DFT results

1. w-AlN, Y_Al-N_i complex: HSE06 hybrid DFT total magnetic moment in charge state +3 0 μ_B, total magnetic moment in charge state +2 1 μ_B, total magnetic moment in charge state +1 2 μ_B, total magnetic moment in charge state 0 1 μ_B, total magnetic moment in charge state -1 0 μ_B, total magnetic moment in charge state -3 0 μ_B
2. rutile (TiO2), Mg_Ti-H_i complex: HSE06 hybrid DFT (remark: sensitive to the host's soft mode) total magnetic moment in charge state -1 0 μ_B
3. β-Ga2O3 (space group C2/m), C on O's site next to Fe on Ga's site: HSE06 hybrid DFT (remark: the host may rearrange around C_O–Fe_Ga(+6); C_O–Fe_Ga(+6) may not be converged) total magnetic moment in charge state +6 5 μ_B
4. m-ZrO2, N_O-Nb_Zr complex: HSE06 hybrid DFT total magnetic moment in charge state +3 1 μ_B, total magnetic moment in charge state 0 0 μ_B, total magnetic moment in charge state -1 1 μ_B, total magnetic moment in charge state -2 2 μ_B
5. rutile SnO2 (space group P4_2/mnm), Al_Sn-Zn_Sn complex: HSE06 hybrid DFT total magnetic moment in charge state -2 1 μ_B, total magnetic moment in charge state -3 0 μ_B
6. zinc-blende InP (space group F-43m), Mg on In's site next to S on P's site: HSE06 hybrid DFT total magnetic moment in charge state 0 0 μ_B
7. monoclinic HfO2, Sn_Hf-F_i complex: HSE06 hybrid DFT (remark: Sn_Hf–F_i(+1) can rearrange into a lower defect; Sn_Hf–F_i(+1) is lower with its parts further apart; Sn_Hf–F_i can rearrange into a lower defect) total magnetic moment in charge state +1 2 μ_B
8. quartz (SiO2) (space group P3_221), B_Si-F_O complex: HSE06 hybrid DFT (remark: B_Si–F_O(-2) has rearranged away from the named sites) total magnetic moment in charge state -2 0 μ_B